[DFT-PBEsol] Cd2MgZn3Te6 (P1): avg. distance from Mg to its 4 NNs = 2.767 angstrom
[DFT-PBEsol] Ti₄AuC₂Sb (P6̄m2): lowest optical phonon frequency at Γ (imaginary shown as negative) = 62.29 cm-1, phonon-limited basal-plane resistivity at 300 K = 31.47 μΩ-cm, c-axis ρe-ph at 300 K = 49.23 μΩ-cm, λ = 0.491, electronic MFP λe (T = 300 K) = 4.923 nm
[DD-RSH-CAM] InAl3P2As2 (P-4m2), +2% uniaxial strain along [110]: calculated smallest direct gap = 1.985 eV
[DFT-r2SCAN] YScGe (P4/nmm): calculated density = 4.927 g/cm^3, average nearest-neighbor distance = 2.965 angstrom, lattice parameter a = 4.218 angstrom, unit cell dimension c = 7.823 angstrom, mean bond length between the Sc site and its 8 nearest neighbours = 2.952 angstrom